Simulation summary

Crystal  Case  Functional  Remark  one third of the trace of the 27Al hyperfine tensor A, atom with the most spin, charge state 0 [MHz]
O vacancy with added H near the amorphous Al2O3/amorphous SiO2 interface  at a depth of 5.2 Å in amorphous Al2O3 from interface 1  HSE06  one site in one model; this method missed its lab check  374.3